Calculated properties

At the transition-state theory on rev-vdW-DF2//r2SCAN+rVV10 level, Mo(CO)6 adsorbed on a full inhibitor layer of thiophene (bound by thiophene → C4H4S*; 2.7 per nm²), less one molecule per cell, on bare W(110) (1.48 nm² cell) (remark: not checked against measurements; with estimated vibrations) shows a lg(k_des/s⁻¹), molecular desorption, T = 150 °C of 12.2.
According to DFT (PBEsol), perovskite SrTiO3 with 1 La for Sr and 1 Na for Sr in 8 formula units (lowest arrangement found, stress-free, space group C2, pseudocubic axes a ≤ b ≤ c, single domain at 0 K and fixed strain) (remark: the same calculation in r2SCAN+rVV10 missed its lab check; functionals disagree on whether it's polar; the cell is polar, so this may be a frozen ferroelectric's response; omits the quantum motion that keeps real SrTiO3 non-polar) has a c-axis relative permittivity between −1 and +1 MV/cm of 255, an electric-field-induced polarisation in the c direction at 1 MV/cm of 22.46 μC/cm2 and an energy-storage density W at E = 1 MV/cm (E ∥ c) of 7.37 J/cm³.
According to transition-state theory on r2SCAN+rVV10 (no better than guessing on published processes), the initial uptake of tetrakis(tert-butoxo)hafnium after the inhibitor (dimethylamino)trimethylsilane (100 Pa; a full layer wherever it stays) on bare W(110) versus amorphous Si3N4 with 4.3 NH2 and 4.3 NH per nm² (precursor at 10 Pa) (remark: this method missed its lab check on sticking probabilities; first steps on ideal surfaces, not a film's selectivity; one patch of a glass that a learned potential made; the slab has a lower form; this approach missed its lab check on selectivity; uptake on W(110) may be too high) has a log10 of the relative uptake rate on W(110) versus Si3N4 at 150 °C of -20.6, a log10 of the relative uptake rate on W(110) versus Si3N4 at 250 °C of -17.5 and a log10 of the relative uptake rate on W(110) versus Si3N4 at 350 °C of -14.7.
According to r2SCAN+rVV10, charge-compensated Gd/Ga co-doped polar orthorhombic Hf0.5Zr0.5O2 (Pca2_1) with Gd on 3.12% and Ga on 3.12% of cation sites and vacancies on 1.56% of O sites (stress-free, one quasi-random Hf15Zr15GdGaO63 cell, uniform polarization reversal with oxygen crossing the cation planes, through Pbcm) (remark: 4f levels left out) has a V_TS per cation of 32.85 Å^3 and a computed band-gap energy (at the transition state) of 3.85 eV.